1. α-chromium, (111)-oriented surface, 7.3 Å thin film: AM05 (remark: doubtful: it includes the strain energy of another functional's geometry) surface energy γ 4.08 J/m2; vs experiment: Cr (Im-3m): mean surface energy = 2.3 J/m² (at the melting point)
2. PtRuGeSi (P2<sub>1</sub>), (001)-oriented surface, 14.8 Å thin film: LAK (remark: doubtful: it includes the strain energy of another functional's geometry) surface energy γ 1.20 J/m2
3. ordered Ta<sub>0.25</sub>Nb<sub>0.75</sub>N (C2): PBEsol shear sound speed (polycrystalline) 5.038 km s⁻¹, Debye characteristic temperature from elastic data 752.8 K
4. NbTiCN (P4/mmm), neutral V<sub>C</sub> center, 32-atom simulation cell: PBE mean outward relaxation of the nearest neighbours around the defect 0.080 angstrom, largest displacement of a host atom 0.084 angstrom